The (10-10) surface of IrPd3 (P-3m1) (7.0 Å film) was studied in DFT (LDA), where its average nearest-neighbor distance equals 2.628 Å, its height difference between the highest and lowest nuclei in the film equals 5.846 Å and its shortest interatomic contact equals 2.574 Å.
Within DFT (LDA), neutral H in an interstitial position in ZnSnN₂ (R3m) (28-atom supercell, referenced to the pure elements) (remark: doubtful: it includes the strain energy of another functional's geometry) is found to have a formation energy E_f of -0.66 eV.
Ta replacing Nb in A15 Nb₃Al (Pm3̄n) (on 1 of 24 sublattice sites) was studied in DFT-PBEsol, where its mean density of states in a window of roughly ±0.4 eV centred on EF equals 1.249 states/eV per atom.
A (001)-oriented film of NiSi (~8 Å thick, outermost Ni replaced by Pt) was studied in PW91, where its mean density of states in a window of roughly ±0.2 eV centred on EF equals 0.367 states/eV per atom.
Ga substituting for Cd (next to 1 S and 3 Se) in Cd2SSe (P3m1) (1 in 18) was studied in DFT (LDA) (remark: doubtful: it includes the strain energy of another functional's geometry), where its substitution energy equals 0.59 eV.
A neutral N interstitial in willemite-II Si₃N₄ (I4̄3d) (N-rich environment, 28 atoms per supercell) was studied in DFT (LDA) (remark: doubtful: it includes the strain energy of another functional's geometry), where its formation energy E_f equals 3.90 eV.
sphalerite-type CdSe was studied in DFT-PBE, where its computed VBM–CBM gap equals 0.49 eV. When it is measured, the band gap is 1.7 eV (zincblende, 300 K).
Within DFT-PBEsol, the CsReN₂F₂(001) surface (C2/c) (t_film = 12.2 Å) is found to have a surface energy γ of 0.11 J/m^2.
the RuIr(112̄0) surface (P6̄m2) (t_film = 6.8 Å) was studied in BLYP, where its workfunction equals 4.35 eV.
Within DFT-PBE, the NiZnSn₂(101̄0) surface (P3̄m1) (t_film = 14.7 Å) is found to have a mean density of states in a window of roughly ±0.2 eV centred on EF of 0.466 states/eV per atom.
the CoSn₂(101) surface (I4/mcm) (t_film = 6.1 Å) was studied in DFT (LDA) (remark: doubtful: it includes the strain energy of another functional's geometry), where its surface energy γ equals 1.02 J/m^2.
the B27 TiSi(001) surface (t_film = 4.9 Å) was studied in DFT (LDA), where its workfunction equals 4.55 eV.
Within PBEsol+D3(BJ), chalcopyrite AgAlS₂ (remark: doubtful: it includes the strain energy of another functional's geometry) is found to have an E_form of -0.80 eV per atom.
Within DFT-PBE, the IrInBi(110) surface (F4̄3m) (t_film = 11.4 Å) is found to have a workfunction of 4.31 eV.
V2Te3 (R-3) was studied in DFT-PBE, where its E_form equals -0.31 eV per atom.
Within r2SCANh, ordered Mg₀.₅Hg₀.₅Se₀.₅Te₀.₅ (P3m1) is found to have a computed maximum gap around the Fermi energy of 0.816 eV and a computed gap between the highest occupied and lowest unoccupied levels of 0.816 eV.
A neutral missing S atom (site 7 of 7) in ordered TiSnS₃.₅Te₀.₅ (Pm) (24-atom supercell, referenced to the pure elements) was studied in PET-OMat-S (machine-learned potential) (remark: doubtful: it includes the strain energy of another functional's geometry), where its formation energy E_f equals 1.30 eV.
Within PBE+D3, the (110) surface of LiZn (Pm-3m) (4.3 Å film) (remark: doubtful: it includes the strain energy of another functional's geometry) is found to have a surface energy γ of 0.93 J/m^2.
Within SevenNet-l3i5 (machine-learned potential), the Co₂AlPb₂(101̄0) surface (P3̄m1) (t_film = 6.9 Å) is found to have a surface energy γ of 1.43 J/m^2.
Within DFT (LDA), the rock-salt ZrN(001) surface (t_film = 20.5 Å) (remark: doubtful: it includes the strain energy of another functional's geometry) is found to have a surface energy γ of 1.83 J/m^2.
Within PET-OMAD-S (machine-learned potential), Ga₂AlAs₂Sb (I4̄m2) is found to have an E_form of -0.27 eV per atom.
the CdZnNF(112̄0) surface (P3m1) (t_film = 8.5 Å) was studied in DFT-PBE (remark: doubtful: the gap is so narrow that the bands may be crossed or inverted), where its computed direct band gap equals 0.127 eV.
Within r2SCAN+rVV10, the ordered Ta₀.₆Nb₀.₄(001) surface (C2/m) (t_film = 5.1 Å) is found to have a mean density of states in a window of roughly ±0.2 eV centred on EF of 0.957 states/eV per atom.
Within DFT-PBEsol, GaAlNAs (P3m1) is found to have a unit-cell parameter a of 3.562 Å, a c lattice constant of 5.994 Å, a D_calc of 4.679 g/cc, an average nearest-neighbor distance of 2.059 Å and a mean nearest-neighbour (NN) separation for aluminum of 1.881 Å.